First-principles data

Compound; System; Theory; Remark; Result
InGaZnO4 (amorphous); "O atom (bonded to 1 In and 2 Ga; 3.45 Å from the defect) at an O vacancy (charge +2; the missing O was bonded to 2 In and 1 Ga; nearest metals In at 2.3 Å, In at 2.5 Å, Ga at 3.0 Å, In at 3.2 Å and Ga at 3.4 Å)"; HSE06 on r²SCAN geometries; "such values missed their lab check; a learned potential made the glass"; quadrupole coupling C_Q of ¹⁷O 4.29 MHz
single Mo_ad on Mo-substituted Cu(100) (top-layer Mo atomic fraction 0.25); -; PBEsol; "the same calculation in r2SCAN+rVV10 missed its lab check on metal adatoms; the added element's arrangement is assumed"; adsorption energy from the free atom (negative if bound) -5.660 eV
amorphous SiO2 with 4.1 OH/nm²; "reaction [CH3O3S]* + Hf(NMe2)4 → NMe2* + [CH3O3S]Hf(NMe2)3 (Hf(NMe2)4 = tetrakis(dimethylamido)hafnium) at a full inhibitor layer of methanesulfonic acid (bound by MeSO3H + OH* → CH3SO3* + H2O; 3.4 per nm²), less one molecule per cell,, 1.45 nm² surface unit cell"; optB88-vdW//r²SCAN+rVV10; "not checked against measurements; a higher saddle may lie on the way; an unconfirmed saddle; one patch of a glass that a learned potential made; the slab has a lower form"; "transition-state energy (relative to the separated reactants) -0.70 eV; activation barrier (from the adsorbed state) 0.32 eV"
HfO2:Y (Pca2₁, 6.25% cation-site substitution, 1.56% of O sites vacant for charge balance); (001) film, equibiaxial strain -2%, one SQS realization, cell contents Hf30Y2O63; PBEsol; not checked against measurements; "lattice constant a 5.136 Å; lattice constant b 4.932 Å; lattice constant c 5.141 Å"